DFT results

With r2SCAN meta-GGA, we obtain for a pair made of a vacant N site and P on the Si site in β-Si3N4 (P6_3/m) (q = +2, 3-fold coordinated N site, host N–Si bond lengths 1.73–1.74 Å) (remark: the vacancy's electrons may be shared out unevenly) a mean Bader charge on 2 Si atoms at 3.2 Å from the defect centre of 3.07 e, a net atomic charge from Bader analysis for one N atom 3.4 Å from the center of the defect of -2.31 e, a net atomic charge from Bader analysis for one Si atom 3.5 Å from the center of the defect of 3.09 e, a net atomic charge from Bader analysis for one N atom 3.5 Å from the center of the defect of -2.29 e, a net atomic charge from Bader analysis for one N atom 3.6 Å from the center of the defect of -2.31 e and a net atomic charge from Bader analysis for one Si atom 3.7 Å from the center of the defect of 3.08 e.